DFT results

* Ir1 Nb1 Zn1 (space group #189): r2SCAN meta-GGA density of states within about 0.4 eV of the Fermi energy 0.692 states/eV per atom
* Sb2 Sr1 Zn1 (space group #129), potassium dopant on a strontium site, substituted fraction x = 1/8: DFT (PBEsol) density of states within about 0.4 eV of the Fermi energy 0.238 states/eV per atom
* As1 Bi1 Sb2 Sc4 (space group #10), neutral arsenic on the bismuth site, periodic cell with 32 atoms: HSE06 hybrid DFT density of states within about 0.4 eV of the Fermi energy 0.122 states/eV per atom
* SrLaTi2O6 (space group I-42m): OFR2 density of states within about 0.4 eV of the Fermi energy 0.295 states/eV per atom
* P2 S3 Sb1 Y6 (space group #2): OFR2 density of states within about 0.4 eV of the Fermi energy 0.324 states/eV per atom
* 211 MAX phase Nb$_{2}$AlC, beryllium dopant on an aluminum site, substituted fraction x = 1/8: HSE06 hybrid DFT density of states within about 0.4 eV of the Fermi energy 0.294 states/eV per atom
* D022 TaPd$_{3}$, rhenium dopant on a palladium site (site 2 of 2), doped with 16.7% rhenium: HSE12s density of states within about 0.4 eV of the Fermi energy 0.607 states/eV per atom
* HfMoN (space group P4/nmm): r2SCAN meta-GGA density of states within about 0.4 eV of the Fermi energy 0.385 states/eV per atom, Voigt–Reuss–Hill shear modulus 158.5 GPa, VRH Young's modulus 397.2 GPa, single-crystal elastic constant C11 517.5 GPa, single-crystal elastic constant C12 138.6 GPa, single-crystal elastic constant C13 156.6 GPa
* Ag1 Al1 (space group #166), tin dopant on an aluminum site (next to 3 Ag and 9 Al), substituted fraction x = 1/16: MGGAC (remark: doubtful) density of states within about 0.4 eV of the Fermi energy 0.257 states/eV per atom
* A15 V$_{3}$Al, beryllium dopant on an aluminum site, substituted fraction x = 1/8: r2SCAN+D3(BJ)-ATM density of states within about 0.4 eV of the Fermi energy 1.367 states/eV per atom
* Sr2Au3Ga6 (space group P31m), neutral Ga vacancy (3-fold site), 33-atom cell: DFT (PBEsol) density of states within about 0.4 eV of the Fermi energy 0.409 states/eV per atom
* Ga1 Hf2 Pt9 (space group #123), neutral platinum vacancy defect (site 1 of 4), periodic cell with 24 atoms: DFT (PBEsol) density of states within about 0.4 eV of the Fermi energy 0.392 states/eV per atom
* Li1 S2 Yb1 (space group #166): HSE06 hybrid DFT density of states within about 0.4 eV of the Fermi energy 0.593 states/eV per atom
* Ag1 In1 Zr2 (space group #139), magnesium dopant on an indium site, substituted fraction x = 1/8: r2SCAN+rVV10 density of states within about 0.4 eV of the Fermi energy 0.914 states/eV per atom
* As2 S1 Sc4 Se1 (space group #10), neutral scandium vacancy defect (next to 3 As, 2 S and 1 Se), periodic cell with 32 atoms: HSE06 hybrid DFT density of states within about 0.4 eV of the Fermi energy 0.251 states/eV per atom
* alpha-Ti$_{2}$O$_{3}$, lithium dopant on a titanium site, substituted fraction x = 1/16: DFT (PBEsol) density of states within about 0.4 eV of the Fermi energy 0.465 states/eV per atom
* Co1 Ir1 La1 O6 (space group #149), neutral hydrogen interstitial defect, periodic cell with 27 atoms: HSE06 hybrid DFT density of states within about 0.4 eV of the Fermi energy 0.018 states/eV per atom, total magnetic moment per cell 8 μ_B, maximum spin magnetic moment on a single atom 1.329 μ_B
* δ-WN (space group #187): vdW-DF-cx density of states within about 0.4 eV of the Fermi energy 0.515 states/eV per atom
* Mn1 Pd5 (space group #12): BLYP (remark: not the ground state) density of states within about 0.4 eV of the Fermi energy 1.181 states/eV per atom, spin polarisation of the electronic states near the Fermi level 15.57 %, maximum spin magnetic moment on a single atom 3.901 μ_B
* Ga1 Pd2 Sc1 (space group #225), lead dopant on a gallium site, doped with 6.25% lead: r2SCAN meta-GGA density of states within about 0.4 eV of the Fermi energy 0.481 states/eV per atom
* Mg1 Ni3 (space group #12), indium dopant on a magnesium site (20-fold site), substituted fraction x = 1/9: r2SCAN meta-GGA density of states within about 0.4 eV of the Fermi energy 0.931 states/eV per atom, spin polarisation of the electronic states near the Fermi level -48.22 %, total magnetic moment per cell 11.81 μ_B, maximum spin magnetic moment on a single atom 0.512 μ_B
* CoGe (space group R-3m): MS2 density of states within about 0.4 eV of the Fermi energy 0.291 states/eV per atom, spin polarisation of the electronic states near the Fermi level 17.29 %, maximum spin magnetic moment on a single atom 0.947 μ_B
* Np1 P1 (space group #221): HSE06 hybrid DFT density of states within about 0.4 eV of the Fermi energy 0.655 states/eV per atom, spin polarisation of the electronic states near the Fermi level 76.28 %, maximum spin magnetic moment on a single atom 3.540 μ_B; vs lab value: Np1 P1 (NaCl type, Fm-3m): ordered moment = 1.8 μB (for Np, smaller of two moments in 3+3- structure)
* Ba2 Ge4 Ir1 Pt3 (space group #115), neutral interstitial platinum, periodic cell with 30 atoms: r2SCAN+SOC density of states within about 0.4 eV of the Fermi energy 0.449 states/eV per atom
* h-W$_{2}$N$_{3}$, chromium dopant on a tungsten site, substituted fraction x = 1/16: MS-PBEl density of states within about 0.4 eV of the Fermi energy 0.385 states/eV per atom
* VAu6Ag (space group P4/mmm), neutral Au vacancy (next to 4 Ag and 8 Au), 32-atom cell: HSE06 hybrid DFT (remark: doubtful: the cells may be in different spin or electronic states, so their differences needn't come from the stated change) density of states within about 0.4 eV of the Fermi energy 0.311 states/eV per atom, maximum spin magnetic moment on a single atom 2.667 μ_B
* Cu2 S4 V1, phosphorus dopant on a sulfur site in a sheet, substituted fraction x = 1/16: r2SCAN meta-GGA density of states within about 0.4 eV of the Fermi energy 0.342 states/eV per atom
* Ag4 Al8 Y1 (space group #12), neutral aluminum vacancy defect (14-fold site), periodic cell with 26 atoms: r2SCAN meta-GGA density of states within about 0.4 eV of the Fermi energy 0.259 states/eV per atom
* Ca3 Cu2 Ga9 (space group #12), neutral gallium vacancy defect (8-fold site), periodic cell with 28 atoms: HSE06 hybrid DFT density of states within about 0.4 eV of the Fermi energy 0.246 states/eV per atom
* Ca1 Pt3 Sc2 (space group #123), silver dopant on a platinum site (14-fold site), substituted fraction x = 1/12: HSE06 hybrid DFT density of states within about 0.4 eV of the Fermi energy 0.444 states/eV per atom
* Nb1 Pd6 Sb1 (space group #123): HSE06 hybrid DFT density of states within about 0.4 eV of the Fermi energy 0.415 states/eV per atom
* Mn2 Pd7 Sn3 (space group #139), neutral manganese on the tin site (8-fold site), periodic cell with 24 atoms: r2SCAN meta-GGA density of states within about 0.4 eV of the Fermi energy 0.416 states/eV per atom, spin polarisation of the electronic states near the Fermi level -8.89 %, total magnetic moment per cell 22.35 μ_B, maximum spin magnetic moment on a single atom 4.337 μ_B